First-principles data

transition-state theory on r²SCAN+rVV10 gives the reaction O-H* + CoCp2 → O-Co(C5H5)* + CpH (CoCp2 = bis(cyclopentadienyl)cobalt) at a full inhibitor layer of (dimethylamino)trimethylsilane (bound by SiMe3(NMe2) + H* → SiC3H9* + C2H7N; 0.7 per nm²) on methylated amorphous SiO₂ with 2.8 Si-CH₃/nm² and 1.4 OH/nm² (model of SiOCH) (lateral cell area 1.45 nm², under 10 Pa of gas) (remark: not checked against measurements; one patch of a glass that a learned potential made; the slab may have a lower form; with estimated vibrations) a log10 k_des (k_des in s⁻¹) for the gaseous product at 250 °C of 8.3 and a log10 γ (γ = reaction probability per collision) at 250 °C of -15.0.